According to r²SCAN+rVV10, the (101) surface plane of chalcopyrite ZnSiAs$_{2}$ (I$\bar{4}$2d, tetragonal) has a surface energy of 0.99 J/m².
According to hybrid DFT (HSE06), PrCN$_{2}$F (Cmcm, orthorhombic) (remark: 4f levels left out) has a calculated band gap of 3.96 eV.
At the DFT (r2SCAN) level, NbCo2B4 (Immm) shows a volume of 8.4 Å³ per atom.
At the DFT (r2SCAN) level, the (100) surface of ZrFe3Ge2 (Pmmn) shows a surface energy of 1.89 J/m².
According to DFT (r2SCAN), the point defect $\mathrm{Va_{Ga}}^{0}$ in Ga$_{3}$RhY$_{3}$ (Cmcm, orthorhombic) has a change of the net moment by a vacancy of 0.00 μB.
According to DFT (r2SCAN), the (110) surface plane of RhNi$_{2}$Zr (Cmcm, orthorhombic) has a surface energy of 2.23 J/m².
According to DFT (r2SCAN), a neutral Cu vacancy in AgCuInGaTe4 (I-4) has a change of the net moment by a vacancy of 0.00 μB.
At the DFT (r2SCAN) level, SnTa$_{3}$C (Cmcm, orthorhombic) shows a shear modulus of 67 GPa and a Young's modulus of 180 GPa.
At the hybrid DFT (HSE06) level, TeO3 (R-3c) (no spin) shows a formation energy of -0.78 eV per atom. As measured, TeO3 (R-3c) has a formation enthalpy of -348 kJ/mol, or -0.902 eV/atom (298 K).
At the G0W0 from r²SCAN level, WLaBO$_{6}$ (P2$_{1}$, monoclinic) shows a calculated band gap by G0W0 of 6.31 eV.
At the the study of doping limits (r²SCAN+rVV10, against HSE06's band edges) level, Na$_{2}$CN$_{2}$ (C2/m, monoclinic) shows a n-type doping limit below the conduction-band bottom of 0.44 eV, a p-type doping limit above the valence-band top of 1.08 eV and a higher doping limit of 1.08 eV.
At the the study of a defect in DD-RSH-CAM (with r²SCAN's lattice and size correction) level, the point defect $\mathrm{Cu_{i}}$ in GaIn$_{3}$O$_{6}$ (Ia$\bar{3}$, cubic) shows a defect's deepest level by DD-RSH-CAM, from the nearer band edge of 0.58 eV.
At the DFT (r2SCAN) level, Ga$_{3}$Pt$_{5}$ (Cmmm, orthorhombic) shows a formation energy of -0.59 eV per atom.
At the DFT-PBEsol level, NbTa$_{5}$C$_{6}$ (C2/m, monoclinic) shows a shear modulus of 230 GPa and a Young's modulus of 563 GPa.
According to DD-r²SCANH with spin-orbit coupling, pyrochlore In$_{2}$Ge$_{2}$O$_{7}$ has an excess of the least direct gap over the band gap by DD-r2SCANH of 0.00 eV.
At the DFT (r2SCAN) level, Fe$_{2}$CsS$_{3}$ (Cmcm, orthorhombic) shows a density of 3.60 g/cm³, an energy above competing phases of -46 meV/atom and a cohesive energy of 4.11 eV/atom.